Co-Ag-Rh compound Co2Ag2Rh3 in Cm, monoclinic, lattice fixed to that of Co2Ag2Cu3 / PBEsol / DOS within ~0.2 eV of E_F 1.178 states/eV per atom / near-E_F spin polarization -10.88 % / maximum site-projected spin moment 1.694 μ_B
TaNb2Si6 in P1 / PBEsol / E_f -0.64 eV/atom
Cd4SSeTe2 in P-4m2, tetragonal / Stillinger-Weber (force field) (remark: without LO-TO splitting) / maximum zone-center phonon frequency (no LO-TO splitting) 360 cm^-1
Pb3Be3S2Se4 in Cm, monoclinic, +1.5% uniaxial strain parallel to [010] / r2SCAN / directionally averaged hole effective mass (harmonic mean) 0.629 m0 / optical transition energy (median) 4.823 eV / total energy per atom referenced to zero strain 1.087 meV per atom / σ (uniaxial, tension positive) 0.943 GPa